Calculated properties

Sc<sub>4</sub>RhGa<sub>3</sub> (space group P4/mmm); optB88-vdW (remark: doubtful: it includes the strain energy of another functional's geometry); formation energy: -0.73 eV/atom
Li2TlAsSe2S2 (space group Fmm2); r2SCAN meta-GGA; bulk modulus: 28 GPa
Nb<sub>3</sub>Si<sub>5</sub>C<sub>8</sub> (space group P3m1); DFT (PBEsol); formation energy: 0.06 eV/atom
BaPdGa<sub>6</sub> (space group P4/mmm), neutral vacancy on the gallium sublattice (next to 5 Ga), 32 atoms per supercell; r2SCAN meta-GGA; density of states within about 0.4 eV of the Fermi level: 0.353 states/eV per atom
Sc<sub>4</sub>GeSe<sub>3</sub> (space group I4/mmm), neutral vacancy on the germanium sublattice, 32-atom host supercell, chemical potentials taken from the elemental phases; DFT (PBEsol); formation energy: 2.64 eV
MgLa<sub>2</sub>Y (space group I-4m2), neutral antisite magnesium on the lanthanum sublattice (site 2 of 2), 36-atom host supercell, chemical potentials taken from the elemental phases; DFT (PBEsol); formation energy: 0.06 eV
Nb<sub>2</sub>ZnAl<sub>3</sub> (space group P6<sub>3</sub>/mmc); DFT (PBEsol); formation energy: -0.33 eV/atom
MnTe<sub>2</sub> (space group Cmcm), neutral antisite manganese on the tellurium sublattice, 24 atoms per supercell; rVV10; density of states within about 0.4 eV of the Fermi level: 0.429 states/eV per atom; spin polarisation near the Fermi level: -7.28 %; net spin moment of the cell: 3.927 μB; largest spin moment on one atom: 3.829 μB